Computed values

P63/m Nb3S4(10-10) on Fm-3m Ir(110) was studied in r2SCAN+rVV10, where its work of separation equals 2.78 J m⁻², its shortest interatomic distance across the interface equals 2.28 Å and its ΔΦ (Nb$_3$S$_4$ relative to Ir) equals -1.47 eV. Within r2SCAN+rVV10, KCuO$_2$(010) (Cmcm) with a Bi$_2$O$_2$Se(112) (I4/mmm) overlayer is found to have a work of separation of 0.573 J m⁻², a shortest interatomic distance across the interface of 2.46 Å and an interface dipole of 2.35 eV.